Calculated properties

r²SCAN+rVV10 gives substrate-free 1L 2H-MoSe$_{2}$ with one Hf adatom (remark: the same atoms are lower as another defect; not checked against measurements) a binding energy of the free neutral atom to the sheet (positive if bound) of 2.45 eV.
hybrid DFT (HSE06) predicts that intralayer interstitial W in free-standing monolayer WSe$_{2}$ (2H phase) (remark: the same atoms are lower as another defect; not checked against measurements) has a binding energy of the free neutral atom to the sheet (positive if bound) of 1.97 eV.
rev-vdW-DF2 predicts that an adatom of Ru on free-standing monolayer 2H-WS2 (remark: not checked against measurements) has a binding energy of the free neutral atom to the sheet (positive if bound) of 2.88 eV.
hybrid DFT (HSE06) predicts that free-standing single layer of 1T-PtSe$_{2}$ with one adsorbed indium atom (remark: not checked against measurements) has a binding energy of the free neutral atom to the sheet (positive if bound) of 1.41 eV.